Computed values

Within DFT (PBEsol), vanadium incorporated on the Mn sublattice in MnNa2TeO6 (R3) (1 of 4 replaced) is found to have a ΔE_sub of -1.88 eV.
Within PBEsol+DMFT, Fe2Pt4Ni3 intermetallic (C2/m) is found to have a max. long-lived d moment (PM state) of 2.672 μ_B and a largest instantaneous d-shell magnetic moment of 2.872 μ_B.
the molybdenum chromium palladium nitride Mo2CrPdN (P4/mmm) was studied in r2SCAN meta-GGA (remark: doubtful), where its calculated band-gap energy equals 0.00 eV.
Ga substituting for Nb in 2H-NbSe2 (P63/mmc) (1 in 8) was studied in MACE-MPA-0 (machine-learned potential) (remark: doubtful: it includes the strain energy of another functional's geometry), where its ΔE_sub equals 2.48 eV.
Fe2Sn13 (P-1) was studied in DFT (PBEsol) (remark: without LO-TO splitting), where its ω_max(Γ) equals 287 cm-1.
Sc8MnFeAl6 intermetallic (I4/mmm) was studied in r2SCAN meta-GGA, where its V/N equals 19.0 Å^3/atom.
A (10-10)-oriented surface of barium magnesium fluoride Ba2MgF6 (P-3m1) (5.0 Å thin film) was studied in HSE06 hybrid DFT, where its electron affinity χ equals 0.58 eV.
Within PET-OMat-S (machine-learned potential), the (100) surface of Pt2PdNi6 (P42/mnm) (7.7 Å film) is found to have a surface energy per unit area of 2.28 J m⁻².
Within HSEsol, a (010) slab of Sr4RhAg intermetallic (~14 Å thick, indexed on the ordered crystal's axes, outermost Sr replaced by La) is found to have a workfunction of 2.89 eV.
Within HSE06 hybrid DFT, the Cu_{Si} defect in beta-moly disilicide (P6_222) (1 of 18 replaced) is found to have a calculated largest spacing between adjacent energy levels near the Fermi level of 0.308 eV and a calculated energy of the lowest unoccupied state relative to the highest occupied state of 0.000 eV.
Mn substituting for V (site 6 of 6) in MgV2O4 (P3m1) (1 in 12) was studied in r2SCAN meta-GGA, where its unit cell dimension a equals 5.931 Å, its c-axis length equals 14.61 Å, its average distance from the dopant site to its 4 nearest neighbors equals 2.002 Å and its ΔV/V (per-atom volumes) equals 0.329 %.
The (11-20) surface of BaCaF2 (R-3m) (10.9 Å film) was studied in HSEsol, where its workfunction equals 2.16 eV.
A neutral O vacancy in CsRb2IrO4 (I-4m2) (32-atom cell) was studied in DFT (PBEsol) (remark: doubtful: the moment doesn't fit the electron count, so bands are partly filled on this k-mesh), where its total magnetic moment per cell equals 7.711 μ_B and its maximum spin magnetic moment on a single atom equals 0.931 μ_B.
Within HSE06 hybrid DFT, Sb substituting for W (site 2 of 4) in WSiC2 (R3m) (25% Sb) is found to have a density of electronic states g(E) within roughly 0.4 eV on either side of the Fermi level of 0.283 states/eV per atom.
Within HSE06 hybrid DFT, the Fe_{In} defect (site 5 of 8) in In8PAs7 (Cm) (1 of 16 replaced) is found to have a calculated largest spacing between adjacent energy levels near the Fermi level of 0.622 eV, a calculated energy of the lowest unoccupied state relative to the highest occupied state of 0.622 eV, a total magnetic moment per cell of 5 μ_B and a maximum spin magnetic moment on a single atom of 3.864 μ_B.
Within N12, Sc2Hf5ZrN8 (I4/mmm) is found to have a calculated band-gap energy of 0.00 eV.
Within HSE06 hybrid DFT, a (11-20)-oriented surface of Ga4InPSb4 (R3m) (6.4 Å thin film) (remark: doubtful: it includes the strain energy of another functional's geometry) is found to have a surface energy per unit area of 0.48 J m⁻².
A neutral Co-on-Ni antisite in Co4NiCu (P-6) (36-atom cell) was studied in r2SCAN meta-GGA, where its average outward displacement of the defect's nearest neighbors equals -0.001 Å and its displacement d_max of the most displaced host atom equals 0.021 Å.
Within r2SCAN meta-GGA, Ir12CoRu2 intermetallic (I4/m) is found to have a density of electronic states g(E) within roughly 0.4 eV on either side of the Fermi level of 0.902 states/eV per atom, a spin polarisation in the vicinity of the Fermi level of -1.98 %, a maximum spin magnetic moment on a single atom of 1.963 μ_B and a mixing enthalpy with respect to I4/m Ir4Co and I4/m Ir4Ru of 5.645 meV per atom.
Within HSE06 hybrid DFT, Y3CuZnAg intermetallic (I4/mmm) is found to have a bulk elastic modulus of 65 GPa.
Within PET-OMat-S (machine-learned potential), Hf5C4N (Immm) (remark: without LO-TO splitting) is found to have an ω_max(Γ) of 632 cm-1.
Within HSE06 hybrid DFT, the magnesium cadmium zinc sulfide MgCd2Zn3S6 (P31m) is found to have a calculated band-gap energy of 2.94 eV.
A (11-20)-oriented surface of yttrium copper selenide YCuSe2 (P3m1) (6.1 Å thin film) was studied in N12-SX, where its electron affinity χ equals 3.03 eV.
FePdAl2 (P4/mmm) was studied in PBEsol+DMFT, where its max. long-lived d moment (PM state) equals 0.138 μ_B, its largest instantaneous d-shell magnetic moment equals 1.595 μ_B and its quasiparticle mass enhancement equals 1.202.